Within PET-MAD-S 1.6 (machine-learned potential), Ba3SrAsSbBr2 [Pm] is found to have a transverse sound velocity vt of the polycrystalline aggregate of 1.850 km/s and an elastic Debye temperature θD of 179.4 K. Within SevenNet-l3i5 (machine-learned potential), Ta₂Y₄LaO₁₂ [#8] is found to have a transverse sound velocity vt of the polycrystalline aggregate of 3.033 km/s and an elastic Debye temperature θD of 418.0 K. Within DFT (PBEsol), EuLa2Ga3 [P4/mmm] is found to have a transverse sound velocity vt of the polycrystalline aggregate of 1.940 km/s and an elastic Debye temperature θD of 219.6 K. Within DFT (PBEsol), RbKAs2F8 [C2] is found to have a transverse sound velocity vt of the polycrystalline aggregate of 1.323 km/s and an elastic Debye temperature θD of 168.3 K. BiLiK₂ [#63] was studied in HISS, where its transverse sound velocity vt of the polycrystalline aggregate equals 1.603 km/s and its elastic Debye temperature θD equals 158.1 K. Within DFT (PBEsol), AlInCu₂O₄ [#10] is found to have a transverse sound velocity vt of the polycrystalline aggregate of 3.050 km/s and an elastic Debye temperature θD of 448.7 K. Pt₈IrCo₃ [#12] was studied in MACE-MPA-0 (machine-learned potential), where its transverse sound velocity vt of the polycrystalline aggregate equals 2.277 km/s and its elastic Debye temperature θD equals 311.6 K. Ca₄Sr₂P₃At₃ [#12] was studied in PET-MAD-S 1.6+D3(BJ) (machine-learned potential), where its transverse sound velocity vt of the polycrystalline aggregate equals 1.963 km/s and its elastic Debye temperature θD equals 203.9 K. Within DFT (PBEsol), cadmium orthogermanate [#12] is found to have a transverse sound velocity vt of the polycrystalline aggregate of 2.178 km/s and an elastic Debye temperature θD of 321.2 K. Within DFT (PBEsol), monocalcium gallate [#4] is found to have a transverse sound velocity vt of the polycrystalline aggregate of 2.893 km/s and an elastic Debye temperature θD of 400.5 K. Within DFT (PBEsol), Ag₂Si [#71] is found to have a transverse sound velocity vt of the polycrystalline aggregate of 1.608 km/s and an elastic Debye temperature θD of 215.4 K. Within r2SCAN meta-GGA, Sc2YN3 [P21/m] is found to have a transverse sound velocity vt of the polycrystalline aggregate of 5.474 km/s and an elastic Debye temperature θD of 774.0 K. Within PET-MAD-S 1.6 (machine-learned potential), SnSi₄C₅ [#44] is found to have a transverse sound velocity vt of the polycrystalline aggregate of 6.062 km/s and an elastic Debye temperature θD of 884.2 K. Within MACE-MPA-0 (machine-learned potential), CuInAl2Ga2O8 [Imm2] is found to have a transverse sound velocity vt of the polycrystalline aggregate of 3.400 km/s and an elastic Debye temperature θD of 513.8 K. BiIn₆Sb₂Te₂Se [#12] was studied in DFT (PBEsol), where its transverse sound velocity vt of the polycrystalline aggregate equals 1.768 km/s and its elastic Debye temperature θD equals 194.3 K. Al₃PdFe₂ [#164] was studied in MACE-MPA-0 (machine-learned potential), where its transverse sound velocity vt of the polycrystalline aggregate equals 3.358 km/s and its elastic Debye temperature θD equals 478.4 K. Within DFT (PBEsol), CoRhCaP₂ [#119] is found to have a transverse sound velocity vt of the polycrystalline aggregate of 3.614 km/s and an elastic Debye temperature θD of 490.1 K. CdK₂FCl₃ [#71] was studied in DFT (PBEsol), where its transverse sound velocity vt of the polycrystalline aggregate equals 1.901 km/s and its elastic Debye temperature θD equals 215.5 K. LaRhZnGe2 [I-4m2] was studied in DFT (PBEsol) (remark: doubtful: two programs disagree under PBEsol), where its transverse sound velocity vt of the polycrystalline aggregate equals 2.405 km/s and its elastic Debye temperature θD equals 303.3 K. Within SevenNet-0 (machine-learned potential), Ni3PtAl8 [Pm-3m] is found to have a transverse sound velocity vt of the polycrystalline aggregate of 2.453 km/s and an elastic Debye temperature θD of 329.9 K. Within PET-OMAD-S (machine-learned potential), Au₃Na₂KSbAs [#160] is found to have a transverse sound velocity vt of the polycrystalline aggregate of 1.310 km/s and an elastic Debye temperature θD of 150.2 K. Within DFT-LDA, In4SnGeS2 [I-4] is found to have a transverse sound velocity vt of the polycrystalline aggregate of 1.943 km/s and an elastic Debye temperature θD of 213.3 K. Within DFT (PBEsol), Al₂Mg₂CaN₄ [#8] is found to have a transverse sound velocity vt of the polycrystalline aggregate of 5.047 km/s and an elastic Debye temperature θD of 730.0 K. Within GFN1-xTB (tight binding), SnSi5C6 [P3m1] is found to have a transverse sound velocity vt of the polycrystalline aggregate of 5.605 km/s and an elastic Debye temperature θD of 818.1 K. Within PET-MAD-S 1.6 (machine-learned potential), Ba2Sr2AsSbBr2 [P2/m] is found to have a transverse sound velocity vt of the polycrystalline aggregate of 1.911 km/s and an elastic Debye temperature θD of 187.2 K. RuWV₃Ta [#44] was studied in PET-OMat-S (machine-learned potential), where its transverse sound velocity vt of the polycrystalline aggregate equals 2.658 km/s and its elastic Debye temperature θD equals 362.1 K. Within DFT (PBEsol), Ga₅In₃P₈ [#156] is found to have a transverse sound velocity vt of the polycrystalline aggregate of 3.067 km/s and an elastic Debye temperature θD of 362.3 K. Sc₃LuN₂O₃ [#8] was studied in SevenNet-l3i5 (machine-learned potential), where its transverse sound velocity vt of the polycrystalline aggregate equals 3.439 km/s and its elastic Debye temperature θD equals 484.6 K. Within DFT (PBEsol), Sn₄AsI₂Br₃ [#12] is found to have a transverse sound velocity vt of the polycrystalline aggregate of 1.445 km/s and an elastic Debye temperature θD of 148.8 K. Within MACE-MPA-0 (machine-learned potential), GaGd₃O₆ [#146] is found to have a transverse sound velocity vt of the polycrystalline aggregate of 2.488 km/s and an elastic Debye temperature θD of 345.4 K. TiHfY₂N₂O₄ [#5] was studied in DFT (PBEsol), where its transverse sound velocity vt of the polycrystalline aggregate equals 3.624 km/s and its elastic Debye temperature θD equals 524.4 K. Within DFT (PBEsol), Cd2HgSeTe2 [C2] is found to have a transverse sound velocity vt of the polycrystalline aggregate of 1.498 km/s and an elastic Debye temperature θD of 163.8 K.